Calculated properties

Formula, Space group, Theory, Remark, Result, measured
CsHgIn2Sb3, "P4_2/mmc, No. 131", r²SCAN+rVV10, -, mass per unit volume 5.91 g/cm3; ΔE vs. competing phases 55 meV/atom; E_coh per atom 2.44 eV/atom; D(E_F) 0.06 per eV per atom, -
FeMo(SO4)3, "Pc, No. 7", r²SCAN, the magnetic order is undecided, maximum on-site magnetic moment 3.89 Bohr magnetons; saturation magnetic polarisation J_s 0.11 T; energy change from FM to the most stable non-FM ordering -60 meV per magnetic atom, -
Ag2HgSnS4, "Pc, No. 7", HSE06, -, theoretical bandgap 1.18 eV, Ag2HgSnS4 (orthorhombic): band gap = 1.45 eV (77 K)
InThSe3, P-3m1, r²SCAN+rVV10, -, mass per unit volume 6.07 g/cm3; ΔE vs. competing phases 108 meV/atom; E_coh per atom 4.80 eV/atom, -